DFT results

defect chalcopyrite HgGa2Te4 (space group I-4) | r²SCAN+rVV10 | D_calc: 6.34 g/cm^3 | energy above the convex hull of competing phases: -24 meV per atom | atomization energy per atom: 2.75 eV/atom; vs expt.: density 6.481 g/cm³ (tetragonal defect chalcopyrite type, X-ray density)